{"compound": "4H-SiC", "system": "C–Mg complex (C_{Si}–Mg_{Si}), 4H polytype, charge 0, spin 1, on the hexagonal site of Si and the quasi-cubic site of Si, about C1 symmetry, nucleus: Si with 4 C at 1.86 to 1.89 Å, 1.86 Å from the atom with the most spin", "method": "HSE06", "remark": "the ground state is unsure; the isotropic part lacks core polarization", "principal ²⁹Si hyperfine value (smallest in size) [MHz]": 16.0, "principal ²⁹Si hyperfine value (middle in size) [MHz]": 16.0, "principal ²⁹Si hyperfine value (largest in size) [MHz]": 17.1}